Calculated properties

Within an optimally tuned hybrid (PBE-based, with a spin-orbit correction), rhombohedral InZnAsTe (space group R3m) is found to have a calculated lowest direct band gap minus fundamental band gap from the optimally tuned hybrid of 0.00 eV.
Within an optimally tuned hybrid (PBE-based, with a spin-orbit correction), orthorhombic Te2SO7 (space group Pmn21) is found to have a calculated lowest direct band gap minus fundamental band gap from the optimally tuned hybrid of 0.06 eV.
triclinic Cs14Te3P4O16 (space group P1) was studied in an optimally tuned hybrid (PBE-based, with a spin-orbit correction), where its calculated lowest direct band gap minus fundamental band gap from the optimally tuned hybrid equals 0.26 eV.
Within an optimally tuned hybrid (PBE-based), SiO2 (space group C2/m) is found to have a calculated lowest direct band gap minus fundamental band gap from the optimally tuned hybrid of 0.03 eV, an optimally tuned short-range exact-exchange fraction of 33.8 % and a Wannier spread Ω of the orbital used for tuning of 0.76 Å².
CaF2 (space group Fddd) was studied in an optimally tuned hybrid (PBE-based), where its calculated lowest direct band gap minus fundamental band gap from the optimally tuned hybrid equals 0.00 eV, its optimally tuned short-range exact-exchange fraction equals 44.0 % and its Wannier spread Ω of the orbital used for tuning equals 0.63 Å².
Within an optimally tuned hybrid (PBE-based, with a spin-orbit correction), Cs3In5Ga4 (space group I-4m2) is found to have a calculated lowest direct band gap minus fundamental band gap from the optimally tuned hybrid of 0.21 eV.
triclinic Li3BP2O8 (space group P-1) was studied in an optimally tuned hybrid (PBE-based), where its calculated lowest direct band gap minus fundamental band gap from the optimally tuned hybrid equals 0.00 eV, its optimally tuned short-range exact-exchange fraction equals 38.0 % and its Wannier spread Ω of the orbital used for tuning equals 0.82 Å².
Within an optimally tuned hybrid (PBE-based, with a spin-orbit correction), rhombohedral LaAlO3 (space group R-3c) is found to have a calculated lowest direct band gap minus fundamental band gap from the optimally tuned hybrid of 0.02 eV.
triclinic RbPO3 (space group P1) was studied in an optimally tuned hybrid (PBE-based, with a spin-orbit correction), where its calculated lowest direct band gap minus fundamental band gap from the optimally tuned hybrid equals 0.00 eV.
rhombohedral Al4Rb4Si19 (space group R3c) was studied in an optimally tuned hybrid (PBE-based, with a spin-orbit correction), where its calculated lowest direct band gap minus fundamental band gap from the optimally tuned hybrid equals 0.08 eV.
Within an optimally tuned hybrid (PBE-based, with a spin-orbit correction), NiAs-type BaO (space group P63/mmc) is found to have a calculated lowest direct band gap minus fundamental band gap from the optimally tuned hybrid of 0.00 eV.
Within an optimally tuned hybrid (PBE-based, with a spin-orbit correction), cubic CsI is found to have a calculated lowest direct band gap minus fundamental band gap from the optimally tuned hybrid of 0.00 eV.
trigonal Ta2Cd4O9 (space group P-3c1) was studied in an optimally tuned hybrid (PBE-based, with a spin-orbit correction), where its calculated lowest direct band gap minus fundamental band gap from the optimally tuned hybrid equals 0.03 eV.
Within an optimally tuned hybrid (PBE-based), low clinoenstatite MgSiO3 is found to have a calculated lowest direct band gap minus fundamental band gap from the optimally tuned hybrid of 0.00 eV, an optimally tuned short-range exact-exchange fraction of 37.7 % and a Wannier spread Ω of the orbital used for tuning of 0.83 Å².
Within an optimally tuned hybrid (PBE-based, with a spin-orbit correction), BaCaGa4O8 (space group Imm2) is found to have a calculated lowest direct band gap minus fundamental band gap from the optimally tuned hybrid of 0.00 eV.
Cs3Sb2I9 (space group P-3m1) was studied in an optimally tuned hybrid (PBE-based, with a spin-orbit correction), where its calculated lowest direct band gap minus fundamental band gap from the optimally tuned hybrid equals 0.02 eV.
Within an optimally tuned hybrid (PBE-based, with a spin-orbit correction), cubic CaNaAs (space group F-43m) is found to have a calculated lowest direct band gap minus fundamental band gap from the optimally tuned hybrid of 0.01 eV.
Within an optimally tuned hybrid (PBE-based), orthorhombic CaCO3 (space group P212121) is found to have a calculated lowest direct band gap minus fundamental band gap from the optimally tuned hybrid of 0.25 eV, an optimally tuned short-range exact-exchange fraction of 34.2 % and a Wannier spread Ω of the orbital used for tuning of 1.01 Å².
Within an optimally tuned hybrid (PBE-based, with a spin-orbit correction), rhombohedral SnK2Si3O9 (space group R3) is found to have a calculated lowest direct band gap minus fundamental band gap from the optimally tuned hybrid of 0.06 eV.
monoclinic TaScLuLiO6 (space group Pc) was studied in an optimally tuned hybrid (PBE-based, with a spin-orbit correction), where its calculated lowest direct band gap minus fundamental band gap from the optimally tuned hybrid equals 0.00 eV.
Within an optimally tuned hybrid (PBE-based, with a spin-orbit correction), chalcopyrite AlAgS2 (space group I-42d) is found to have a calculated lowest direct band gap minus fundamental band gap from the optimally tuned hybrid of 0.02 eV.
Within an optimally tuned hybrid (PBE-based, with a spin-orbit correction), SrI2Br4 (space group I41/a) is found to have a calculated lowest direct band gap minus fundamental band gap from the optimally tuned hybrid of 0.03 eV.